Calculated properties

| compound | symmetry | case | experiment | functional | remark | result |
|---|---|---|---|---|---|---|
| Cr2AlAs | P21 | (100)-oriented surface, 9.3 Å slab | - | DFT (PBEsol) | doubtful | surface energy 1.78 J/m² |
| rock-salt zinc monoxide | Fm-3m | (001)-oriented surface, 10.7 Å slab | ZnO (P63mc): electron affinity = 4.2 eV (approximate) | DFT (PBEsol) | - | electron affinity 4.42 eV |
| HfMoSi | Pnma | - | - | WC | - | density of states within about 0.4 eV of the Fermi level 0.435 states/eV per atom |
| PtZnSn2 | P-3m1 | (10-10) surface, 3.8 Å film | - | DFT (PBEsol) | - | calculated band gap 0.00 eV |
| ordered In0.4Ga0.2Al0.4N | Imm2 | - | - | DFT (PBEsol) | - | formation energy -0.68 eV per atom |
| V2HfSi | Fm-3m | neutral Si vacancy, 32-atom host supercell | - | DFT (PBEsol) | doubtful | mean outward shift of the defect site's first shell of neighbours -0.191 Å; largest shift of a host atom 0.191 Å |
| GeCu2O4 | Fddd | Li substituting for Cu, 1 in 8 | - | PBE+D3(BJ)+U | doubtful | net spin moment of the cell 0.235 μB; largest spin moment on one atom 0.671 μB |
| Pt2NiTe3 | - | (100) film, about 8 Å thick (on the ordered crystal's own axes), with S for the outermost Te | - | DFT (PBEsol) | - | mean distance to the nearest neighbour 2.430 Å; height between the outermost atoms 5.498 Å; distance from a replaced site to the nearest atom of the rest of the film 2.295 Å |
| ordered Al0.25In0.75P | P-43m | neutral P self-interstitial, 32-atom host supercell | - | DFT (PBEsol) | - | net spin moment of the cell 0.981 μB; largest spin moment on one atom 0.175 μB |
| ordered AlP0.5As0.5 | P3m1 | (11-20)-oriented surface, 6.0 Å slab | - | HSEsol | - | ionization potential 6.06 eV |
| TiTaO4 | Cmmm | (010)-oriented surface, 13.5 Å slab | - | r2SCAN+rVV10 | - | work function 4.32 eV |
| ReTe2 (rhenium ditelluride) | Pa-3 | (001)-oriented surface, 6.5 Å slab | - | DFT (PBEsol) | - | surface energy 0.29 J/m² |
| Ge2BiSbTe5 | Cm | (010)-oriented surface, 12.3 Å slab | - | HSE06 hybrid DFT | doubtful: differences from other cells or methods may come from unequal k-meshes, smearings or other settings | electron affinity 3.91 eV |
| InAl2PAs2 | Cm | (010)-oriented surface, 4.1 Å slab | - | DFT (PBEsol) | - | mean distance to the nearest neighbour 2.380 Å; distance between the film's outermost nuclei 2.671 Å; shortest distance between two atoms 2.296 Å |
| CaAg | Cmcm | (001)-oriented surface, 4.6 Å slab | - | DFT (PBEsol) | - | surface energy 0.75 J/m² |
| In | Im-3m | - | - | DFT (PBE) | - | density of states within about 0.4 eV of the Fermi level 0.450 states/eV per atom |
| cubic barium metastannate | Pm-3m | Y atom occupying a Ba lattice site, 1-in-7 replacement | - | DFT (PBEsol) | - | substitution energy -0.13 eV |
| FeCoB | Fmmm | Mn atom occupying a Fe lattice site, 1-in-12 replacement | - | PET-OMat-S (machine-learned potential) | - | substitution energy -0.01 eV |
| ordered W0.5Mo0.5Te2 | P-6m2 | - | - | rev-vdW-DF2 | - | elastic constant C13 11.87 GPa; elastic constant C33 46.88 GPa; elastic constant C44 20.88 GPa |
| TiTaCN | R3m | - | - | r2SCAN meta-GGA | - | volume 10.4 Å³ per atom |
| AlAs (aluminium arsenide) | - | (110)-oriented surface, 4.1 Å slab | - | DFT (PBE) | - | surface energy 0.57 J/m² |
| BN | Fmm2 | neutral N vacancy, 24-atom cell, B-rich | - | r2SCAN meta-GGA | doubtful: it includes the strain energy of another functional's geometry | formation energy 5.51 eV |
| CuAlF4 | Cmmm | - | - | BLYP | - | volume 13.3 Å³ per atom |
| ordered GeS0.25Te0.75 | Cm | - | - | HSEsol | - | calculated widest gap near the Fermi level 0.500 eV; calculated gap between filled and empty levels 0.500 eV |